Calculated properties

According to PBEsol ΔSCF on r²SCAN+rVV10 geometries, a Br atom (in BrGa; bonded to Ga) of reacted GaBr3 (split into BrGa (on Cu) and 2 × Br (on Cu)) on pristine Cu(111) (coverage 1.14 × 10¹⁴ cm⁻²) (remark: its lab check passed, but had no case like this; other products may be lower; a charge-transfer final state, so the main line may lie higher) has a BE(Br 3d5/2) relative to the Fermi edge with single-line experimental calibration of 68.92 eV.